Compound; Space group; Functional; Remark; Energy of formation [eV per atom]
Li2MnSiSe4; I-4; mBEEF; doubtful: it includes the strain energy of another functional's geometry; -0.99
Mg4Pd3Cd; R-3m, no. 166; PET-MAD-S 1.6 (machine-learned potential); -; -0.58
PtIn4; Im-3m; optB88-vdW; -; -0.05
Pb3Sn3S2Se4; P-3m1, no. 164; OFR2; -; -0.53
Mn4CoPtNi4; P4/m, no. 83; DFT (LDA); "not the ground state; doubtful"; 0.02
AgGaP2Se6; P-31c, no. 163; rev-vdW-DF2; -; -0.18
Ni5AgSe; P4/mmm, no. 123; DFT-PBEsol; -; 0.08
CaMn2NbO6; P1, no. 1; DFT-HSE06; -; -2.49